CHOH adsorbed on Ru(0001) precovered with 2,4-dimethylpentadienyl at 1.3 per nm², 1.59 nm² cell, dmpd: 2,4-dimethylpentadienyl; rev-vdW-DF2 (remark: this method missed its lab check on clean surfaces; an adsorbed state may be short-lived; the clean surface's cell may differ in width); E_ads − E_ads(clean surface), positive if weaker: 0.16 eV